Calculated properties

Compound & Symmetry & System & Theory & Remark & Result \\
\hline
alpha-quartz SiO2 & P3221 & Cd on Si's site, charge -1, spin 1/2, about C1 symmetry, nucleus: Si with 4 O at 1.57 to 1.64 Å, 4.13 Å from the atom with the most spin & PBEsol on HSE06 geometries & the isotropic part lacks core polarization & isotropic ²⁹Si hyperfine coupling a 7.18 MHz; axial ²⁹Si hyperfine coupling b (A∥ = a + 2b) -0.32 MHz \\
gas-phase oxygen atom transfer reaction IrH(PF$_{3}$)$_{3}$ + N$_{2}$O → IrH(O)(PF$_{3}$)$_{3}$ + N$_{2}$ & - & - & r²SCAN-D4//ωB97X-D3(BJ) & the same calculation in ωB97M-V missed its lab check on activation energies; strong spin-orbit coupling is left out; a far lower saddle may exist & activation enthalpy at 298 K (from separated reactants, singlet path) 132.9 kJ/mol \\
Ge DB backed by three Ge atoms near the Ge(001)/GeO$_{2}$ interface & - & 0.9 Å into the Ge from interface 1, total charge 0, reaction: Ge-H + NH3 → Ge-NH2 + H2 & r²SCAN+rVV10 & one path at one site in one model; an end point may not be fully relaxed; not checked against measurements & energy of the initial state relative to the neutral passivated site alone and NH3 in the gas 0.12 eV; energy of the final state relative to the neutral passivated site alone and NH3 in the gas 0.36 eV \\
silicon on the gallium site near the interface of a-Al$_{2}$O$_{3}$ on a-InGaZnO$_{4}$ & - & layer: amorphous InGaZnO$_{4}$, distance from interface 2: 0.3 Å, bonded atoms: 5 O & DFT-HSE06 & one site in one model; involves a charge at which the stack's own anions bond to each other; not converged with the cell's size; an unsure charge correction; this method missed its lab check & transition level above valence band of amorphous InGaZnO4 (+3/+1) 1.17 eV; transition level below conduction band of amorphous InGaZnO4 (+3/+1) 1.45 eV; transition level above valence band of amorphous Al2O3 (+3/+1) 1.04 eV; transition level below conduction band of amorphous Al2O3 (+3/+1) 4.40 eV \\
body-centered cubic wolfram & - & diffusion of the Nb$_{\mathrm{W}}$-Vac$_{\mathrm{W}}$ complex, path: the lowest for long-range travel & RPBE & - & migration barrier 1.64 eV \\
aqueous cleavage of the Si-O bond of Si(OH)3-OAl(OH)3⁻ (a cluster model of a silicate of Al) by F⁻ & - & extra explicit waters: 3, etchant: 1 M, mechanism: associative & ωB97M-V/C-PCM//B3LYP-D4 & this method missed its lab check; continuum solvation is poor at so high a charge; the metal has fewer neighbors than in many solids, so may react far more easily than its film; the metal may hold too few waters; forms with a further bridge, which can be much lower, were left out & Gibbs energy barrier at 25 °C (largest rise from the reactants or any minimum reached first) 89.3 kJ/mol; log10 of the Eyring rate per bond in s⁻¹ (25 °C, 1 mol/L of etchant) -2.9 \\
ordered Hf$_{0.5}$Zr$_{0.5}$O$_{2}$ & Pc & complex of O-site N and Hf-site Ga, polar orthorhombic phase, Hf and Zr in alternate (001) planes, charge +3, spin 1/2, on the O site with 1 Hf and 2 Zr at a mean 2.11 Å, about C1 symmetry, nucleus: Ga with 4 O at 1.84 to 1.97 Å and 1 N at 1.93 Å, part of the defect, 1.93 Å from the atom with the most spin & DFT-HSE06 & the isotropic part lacks core polarization & isotropic ⁶⁹Ga hyperfine coupling a 147 MHz; axial ⁶⁹Ga hyperfine coupling b (A∥ = a + 2b) 14.4 MHz \\
gaseous isopropanol (iPrOH) & - & O atom (bonded to H and C), single molecule in vacuum & CCSD(T) with a fixed core hole on r²SCAN+rVV10 geometries & - & core-level O 1s binding-energy shift (relative to O bonded to 2 H in gaseous H2O) -1.27 eV \\
hydroxylated monoclinic HfO2(-111), with 2.3 terminal OH and 2.3 bridging OH per nm² & - & Hf atom (in C8H19HfO3; bonded to 3 O, and to 2 O of the surface) of the adsorbed product of the step O-Hf(OtBu)3* + H2O → O-Hf(OH)(OtBu)2* + tBuOH (earlier: Hf(OtBu)4 binds at O-H and loses OtBu as tBuOH), coverage 0.76 per nm² & PBEsol ΔSCF on r²SCAN+rVV10 geometries & not checked against measurements; the product may have lower forms; less sure for a transition metal in a compound & core-level Hf 4f7/2 binding-energy shift (relative to Hf bonded to 4 O in gaseous Hf(OtBu)4) 0.25 eV \\
gas-phase proton-transfer reaction TiFI3 + HI → TiI4 + HF & - & - & ωB97M-V//ωB97X-D3(BJ) & this method missed its lab check on activation energies & activation enthalpy at 298 K (from separated reactants, singlet path) 76.4 kJ/mol \\
2H-MoTe$_{2}$ (P63/mmc) substitutionally doped with niobium to 2.6×10²⁰ cm⁻³ (2% of the molybdenum sites) & - & ordered uncharged dopants in a bulk layered crystal, r2SCAN+rVV10-optimized lattice of the undoped material, spin-orbit effects ignored & TASK on r²SCAN+rVV10 geometries & the same calculation in HSE06 missed its lab check & optical effective mass along c (undoped host with as many holes in rigid bands) 1.67 m_e; optical effective mass perpendicular to c (undoped host with as many holes in rigid bands) 0.932 m_e \\
La$_{2}$O$_{3}$(0001) (hexagonal, hydroxylated, 10.0 OH/nm²) & - & Si atom (in Cl3Si; bonded to 3 Cl, and to O of the surface) of reacted SiCl4 (split into Cl3Si (on O) and Cl (on La)), surface coverage 0.83 nm⁻² & HSE06 ΔSCF on r²SCAN+rVV10 geometries & not checked against measurements; one of several forms of this termination; the surface is metastable, as it has a lower form; other products may be lower; a little less sure, as it converged slowly & core-level Si 2p3/2 binding-energy shift (relative to Si bonded to 4 Cl in gaseous SiCl4) -3.50 eV \\